| Formula | Space group | Theory | Remark | Elastic Debye temperature θ$_{D}$ [K] |
|---|---|---|---|---|
| monoclinic LaInZnTe3 | P2_1/m | DFT-PBEsol | - | 164.9 |
| NiPd$_{3}$Au$_{2}$Zn$_{2}$ | #69 | SevenNet-l3i5 (machine-learned potential) | - | 252.4 |
| InAu2SbBi2 | Cm | DFT-r2SCAN | doubtful: it relaxed to a cell whose proportions differ from the given one's by over 8% | 81.14 |
| CaPdAg | #74 | DFT-PBEsol | - | 281.3 |
| AgAu$_{5}$Cu | #44 | PET-OMat-S (machine-learned potential) | - | 133.2 |
| Sc4CSeS2 | I4/mmm | DFT-HSE06 | - | 556.9 |
| BaMgGe | #62 | PET-OMAD-S (machine-learned potential) | - | 252.2 |
| V$_{3}$CrRu$_{4}$ | #229 | SevenNet-l3i5 (machine-learned potential) | - | 331.8 |
| Rb$_{2}$CdF$_{4}$ | #139 | PBEsol+D3 | - | 265.4 |
| MgCu$_{2}$SiS$_{4}$ | #121 | DFT-PBEsol | - | 372.6 |
| CaTiPbO$_{5}$ | #2 | MACE-MPA-0+D3(BJ) (machine-learned potential) | - | 430.0 |
| RbMgSb | #129 | DFT (LDA) | - | 200.0 |
| MgPbP$_{2}$ | #122 | DFT-PBEsol | - | 244.0 |
| Mn$_{5}$ZnGa$_{4}$ | #123 | DFT-PBEsol | - | 440.6 |
| CsRbLiCdF$_{6}$ | #216 | SevenNet-0 (machine-learned potential) | - | 180.1 |
| Al$_{7}$P$_{4}$As$_{3}$ | #146 | PET-MAD-S 1.6 (machine-learned potential) | - | 457.8 |